## B2O3-I
PBE0 results
total magnetic moment per atom: 0.00 μ_B/atom

## Al2FeNiS5 [No. 194]
r²SCAN+rVV10 results
atomic volume: 19.1 Å³/atom